Computed values

r²SCAN+rVV10 predicts that an Al dangling bond (backed by three N) near the interface of Si3N4 on the polar faces of Al0.25Ga0.75N (0.7 Å into the Al0.25Ga0.75N from interface 1, the metal face, (0001), of Al0.25Ga0.75N against Si3N4, total charge 0, reaction: Al-H + H′2 → Al-H′ + HH′) (remark: one path at one site in one model; more than one step, with one saddle converged; not checked against measurements) has a transition state (TS) energy with the non-interacting neutral passivated defect and H₂ gas molecule as the reference of 1.63 eV.